Calculated properties

With HSE06, we obtain for the H interstitial near the interfaces of a ZrO2/SiO2/Si(001) gate stack (depth 2.0 Å into a-ZrO2 from the second SiO2–ZrO2 interface (interface 3), q = +1: 1 O neighbours, q = -1: 2 Zr neighbours) (remark: one site in one model; not converged with the cell's size; its depth differs with its charge; this method missed its lab check) a defect level (+1/-1) above EV of silicon of 0.49 eV, a distance of the (+1/-1) trap level below EC of Si of 0.64 eV, a thermodynamic transition level ε(+1/-1) relative to the valence band maximum of amorphous ZrO2 of 3.75 eV, a trap level (+1/-1) below EC of a-ZrO2 of 1.31 eV, a thermodynamic transition level ε(+1/-1) relative to the valence band maximum of amorphous SiO2 of 4.34 eV and a trap level (+1/-1) below EC of a-SiO2 of 3.14 eV. With r2SCAN, we obtain for an interstitial O atom near the interface of a Si2N2O layer on Si(001) (depth 0.3 Å in Si (interface 2), bonded to 2 Si in charge state 0 and to 2 Si in charge state -2) (remark: one site in one model; one charge is only metastable; the defect moves or rebonds away from this site; the same calculation in HSE06 missed its lab check) a defect level (0/-2) above EV of silicon of 1.19 eV. Calculations on a Si vacancy near the interface in a HfO2/SiO2/Si(001) stack (1.7 Å inside the Si from Si/SiO2 interface 1 (top (001) face of Si), site with 4 bonds to Si) with r2SCAN (remark: one site in one model; a nearby site is lower; a lower state of another sort isn't counted; the defect moves or rebonds away from this site; includes a wider rearrangement of the stack; the same calculation in HSE06 missed its lab check) yield a defect level (+1/0) above EV of silicon of 0.04 eV. With TASK, we obtain for an O vacancy near the interface of Hf0.5Zr0.5O2/SiO2 on Si(001) (0.9 Å into the amorphous Hf0.5Zr0.5O2 from interface 3, the second interface of SiO2 with Hf0.5Zr0.5O2, at a site bonded to 1 Si + 2 Zr) (remark: one site in one model; one charge is only metastable; the same calculation in HSE06 missed its lab check) a defect level (+1/0) above EV of silicon of -0.51 eV. With TASK, we obtain for an O vacancy with added H near the Si4O5N2/Si(001) interface (within non-crystalline Si4O5N2, 1.5 Å from interface no. 1) (remark: one site in one model; the passivant doesn't stay bonded at the defect; the same calculation in HSE06 missed its lab check) a defect level (+1/-1) above EV of silicon of 0.45 eV. Calculations on nitrogen vacancy near the Si3N4/Si(001) interface (within non-crystalline Si3N4, 0.3 Å from interface no. 1) with HISS (remark: one site in one model; one charge is only metastable; the defect moves or rebonds away from this site; the same calculation in HSE06 missed its lab check) yield a defect level (+1/-1) above EV of silicon of 2.50 eV. With HSE06, we obtain for a missing Si atom close to the SiO2/Si(111) heterointerface (4.7 Å deep on the Si side of interface 2, 4 Si bonds at the site) (remark: one site in one model; one charge is only metastable; this method missed its lab check) a defect level (+1/0) above EV of silicon of -0.10 eV, a distance of the (+1/0) trap level below EC of Si of 1.23 eV, a thermodynamic transition level ε(+1/0) relative to the valence band maximum of amorphous SiO2 of 3.55 eV, a trap level (+1/0) below EC of a-SiO2 of 3.92 eV, a defect level (-1/-2) above EV of silicon of 1.33 eV and a distance of the (-1/-2) trap level below EC of Si of -0.21 eV. With TASK, we obtain for an interstitial H atom near the interface of a HfO2 layer on Si(001) (0.8 Å into the amorphous HfO2 from interface 2, the lower (001) face of Si against HfO2, bonded to 1 O at charge +1, bonded to 2 Hf at charge -1) (remark: one site in one model; one charge is only metastable; its rebonding leaves an atom further out short of a bond; its depth differs with its charge; the same calculation in HSE06 missed its lab check) a defect level (0/-1) above EV of silicon of -0.31 eV. Calculations on an O vacancy with added Cl near the Al2O3/Si(001) interface (0.2 Å into amorphous Al2O3 from interface 1, the upper Si(001) face against Al2O3) with TASK (remark: one site in one model; a metastable level in HSE06; the same calculation in HSE06 missed its lab check) yield a defect level (0/-1) above EV of silicon of 0.58 eV.